Computed values

## RbPb2IO6 (P21/c)
r2SCAN meta-GGA results
r2SCAN gap without the coupling: 2.97 eV

## Al₂Pd₅Ta (I4/mmm, no. 139)
r2SCAN meta-GGA results
electrons per atom (filled shells, Ta 5d): 3.7
band centre from the Fermi level (filled shells, Ta 5d): -3.60 eV
electrons per atom (filled shells, Pd 4d): 9.3
band centre from the Fermi level (filled shells, Pd 4d): -4.18 eV
electrons per atom (filled shells, Al 3p): 2.3
band centre from the Fermi level (filled shells, Al 3p): -4.42 eV

## hexagonal antiperovskite Ba₃SbN (P6₃/mmc, no. 194)
r2SCAN+rVV10 results
shear modulus: 16.3 GPa
Young's modulus: 41.7 GPa
Poisson ratio: 0.28
density: 5.59 g/cm³
hydrostatic bulk modulus: 31.3 GPa
universal anisotropy index: 2.9

## RaOsO3 (P63/mmc)
r2SCAN meta-GGA results
plasma frequency: 1.58 eV
rms Fermi velocity: 2.36 ×10⁵ m/s
resistivity times mean free path: 50.0 ×10⁻¹⁶ Ω m²
lowest plasma frequency: 1.39 eV
highest plasma frequency: 1.66 eV
resistivity times mean free path along best axis: 40.8 ×10⁻¹⁶ Ω m²

## Hf₂Ce₅O₁₂ (C2/m, no. 12)
r2SCAN+U results
net moment: 0.21 μB per atom

## BaTe₂ (C2/c, no. 15)
r2SCAN+rVV10 results
electrons per atom (filled shells, Ba 5p): 6.0
band centre from the valence band top (filled shells, Ba 5p): -12.98 eV
electrons per atom (filled shells, Te 5s): 1.9
band centre from the valence band top (filled shells, Te 5s): -10.27 eV
electrons per atom (filled shells, Te 5p): 4.8
band centre from the valence band top (filled shells, Te 5p): -1.77 eV

## BaSbS₂F (P1̄, no. 2), Mössbauer signal from 121Sb nuclei
r2SCAN+rVV10 results
mean isomer shift against InSb: -3.80 mm/s

## Ga₄AuNi (P4/mmm, no. 123)
r2SCAN meta-GGA results
wavelength (dip in reflectance): 520 nm
reflectance (dip in reflectance): 51 %

## ordered Cd₀.₅Zn₀.₅Se (Pnma, no. 62)
r2SCAN+rVV10 shifted to the HSE06 gap results
computed onset above band gap: 0.37 eV
onset of direct absorption at 10 per μm: 3.18 eV
direct absorption at 589 nm: 3.1 per μm
efficiency of an ideal solar cell 0.5 μm thick by direct absorption: 18.9 %

## CrK₂O₃ (C2/c, no. 15)
r2SCAN with spin–orbit coupling results
magnetic anisotropy constant: 0.037 MJ/m³
magnetic anisotropy energy: 0.021 meV per magnetic atom
spin magnetisation: 0.25 T

## V5W2Mo5 (C2/m)
r2SCAN meta-GGA results
plasma frequency: 5.67 eV
rms Fermi velocity: 5.55 ×10⁵ m/s
resistivity times mean free path: 9.07 ×10⁻¹⁶ Ω m²
lowest plasma frequency: 5.26 eV
highest plasma frequency: 5.99 eV
resistivity times mean free path along best axis: 8.22 ×10⁻¹⁶ Ω m²

## Ba4SrIr (C2/m), 193Ir Mössbauer spectrum
r2SCAN meta-GGA results
isomer shift against Ir metal (Ir): 2.31 mm/s

## CsRb2CdBr5 (I4/mcm)
r2SCAN with spin–orbit coupling results
valence spin splitting: 0.00 meV
valence spin splitting coefficient α: 0.00 eV Å
conduction spin splitting: 0.00 meV
conduction spin splitting coefficient α: 0.00 eV Å

## SnPbCa₂Cl₈ (P2/m, no. 10)
r2SCAN+rVV10 results
field gradient Vzz (Ca): 1.04 ×10²¹ V/m²
field gradient's asymmetry (Ca): 0.64
quadrupole coupling size (Ca): 1.03 MHz
highest NQR line (Ca): 0.210 MHz
field gradient Vzz (Pb): -3.84 ×10²¹ V/m²
field gradient's asymmetry (Pb): 0.90

## Os₂Cs₄OCl₁₀ (Pbca, no. 61)
r2SCAN+rVV10 results
energy of formation: -1.59 eV per atom

## PtGdGe (Pnma, no. 62)
r2SCAN meta-GGA results
largest spin moment within a sphere: 7.06 μB
best other order less best altermagnet: -4.1 meV per magnetic atom

## Ir₂BaP₂ (I4/mmm, no. 139)
r2SCAN meta-GGA results
electrons per atom (filled shells, Ba 5p): 6.0
band centre from the Fermi level (filled shells, Ba 5p): -14.24 eV
electrons per atom (filled shells, Ir 5d): 7.8
band centre from the Fermi level (filled shells, Ir 5d): -4.16 eV
electrons per atom (filled shells, P 3p): 3.8
band centre from the Fermi level (filled shells, P 3p): -5.14 eV

## Pd₃RhLa₂Ge₄ (P4̄m2, no. 115)
r2SCAN meta-GGA results
energy of formation: -0.89 eV per atom

## laffittite (HgAgAsS₃)
r2SCAN with spin–orbit coupling results
valence spin splitting: 1 meV
conduction spin splitting: 0.00 meV
conduction spin splitting coefficient α: 0.08 eV Å

## C₁₄H₈Cu₂N₁₄ (P2₁/c, no. 14)
r2SCAN+rVV10 results
nearest neighbours (C–H): 1.08 Å
nearest neighbours (C–N): 1.17 Å
nearest neighbours (Cu–N): 1.95 Å

## Cu₂Pd₇ (C2/m, no. 12)
r2SCAN meta-GGA results
shear modulus: 52.5 GPa
Young's modulus: 143 GPa
Poisson ratio: 0.37
density: 11.3 g/cm³
hydrostatic bulk modulus: 179 GPa
universal anisotropy index: 1.7

## Ga₂ZnAuSc₄ (R3̄m, no. 166)
r2SCAN meta-GGA results
mean Bader charge (Sc): 1.49 e
mean Bader charge (Au): -1.94 e
mean Bader charge (Zn): -1.13 e
mean Bader charge (Ga): -1.44 e

## V₅Sr₃O₁₂ (I4₁/acd, no. 142)
r2SCAN+U results
volume: 12.9 Å³ per atom

## Sc(OH)I₂·5H₂O (P1̄, no. 2)
r2SCAN+rVV10 results
nearest neighbours (O–H): 0.97 Å
nearest neighbours (Sc–O): 2.06 Å
nearest neighbours (H–I): 2.47 Å

## GaDy₄SbS₉ (Aea2, no. 41)
r2SCAN shifted to the HSE06 gap results
refractive index at long wavelengths: 2.66
electronic permittivity: 7.05
refractive index at 589 nm: 2.84
birefringence at long wavelengths: 0.120
birefringence at 589 nm: 0.159
Abbe number: 11

## Cr2MnAl (P4mm)
r2SCAN meta-GGA results
plasma frequency: 3.45 eV
rms Fermi velocity: 3.22 ×10⁵ m/s
resistivity times mean free path: 14.9 ×10⁻¹⁶ Ω m²
lowest plasma frequency: 2.22 eV
highest plasma frequency: 3.92 eV
resistivity times mean free path along best axis: 12.0 ×10⁻¹⁶ Ω m²

## Ru₂CaGeAs (I4mm, no. 107)
r2SCAN meta-GGA results
permittivity at 633 nm (ε1): 6.3
permittivity at 633 nm (ε2): 17

## KMg6(P3O10)(P2O7)2 (P21/m)
HSE06 hybrid DFT results
computed least direct gap: 7.41 eV
computed band gap with spin-orbit coupling: 7.33 eV

## Au₄PdSc (C2/m, no. 12)
r2SCAN meta-GGA results
states at the Fermi level per eV per atom of its element (Sc 3d): 0.88
states at the Fermi level per eV per atom of its element (Pd 4d): 0.28
states at the Fermi level per eV per atom of its element (Au 5d): 0.076

## CuBa₂S₃ (Immm, no. 71)
r2SCAN+rVV10 results
energy of formation: -1.69 eV per atom

## Pt₂Ca₅Ge (I4/mcm, no. 140)
r2SCAN meta-GGA results
volume: 26.1 Å³ per atom

## SrSeF (Immm)
r2SCAN meta-GGA results
density: 4.64 g/cm³